DFT results

When monoclinic ordered YIn₁.₅Al₀.₅N₃ (Cm) is calculated with PET-OMAD-S (machine-learned potential), the formation energy is -0.67 eV atom⁻¹.

We ran PET-MAD-S 1.6+D3(BJ) (machine-learned potential) on tetragonal Ag1 Cl2 Cu1 (P4̄m2) and found that its formation energy is -0.45 eV atom⁻¹.